First-principles data

formula, space group, functional, elastic constant (C44) [GPa], elastic constant (C55) [GPa], elastic constant (C66) [GPa], elastic constant (C15) [GPa], elastic constant (C25) [GPa], elastic constant (C35) [GPa]
gamma-CaP2O6, No. 9, r²SCAN, 38.9, 39.0, 35.6, 6.2, 2.1, 13.4
Pt2GeSi, P21/m, r²SCAN, 80.5, 92.3, 55.2, 7.9, 3.3, -14.4